{"compound": "interstitial N at the Σ11 (113)[1-10] symmetric tilt grain boundary in fluorite NiSi2", "system": "0.72 nm² per solute atom", "method": "DFT (PBEsol)", "remark": "not checked against measurements", "E_seg,min (bulk interstitial reference in NiSi2, negative = bound) [eV]": -1.70}